{"compound": "θ-CuAl2 (-5 -3 4)/(-3 2 1) asymmetric 31° grain boundary doped with interstitial carbon", "system": "MLFF-screened site, rank 68 out of 95 counting from the most stable, areal solute concentration 0.91 atoms/nm²", "method": "r²SCAN + Landauer transport", "remark": "this method missed its lab check on pure metals' clean boundaries; it moved off that site as it relaxed", "added area-specific resistance vs. the undoped boundary [fΩ m²]": 0.113, "area-normalized resistance [fΩ m²]": 1.11, "1 − T̄ for electrons incident from the (-5 -3 4) grain (T̄ = mean transmission probability) [%]": 52.0, "1 − T̄ for electrons incident from the (-3 2 1) grain (T̄ = mean transmission probability) [%]": 50.5, "Landauer conductance divided by cross-sectional area [×10¹⁵ S/m²]": 0.4614}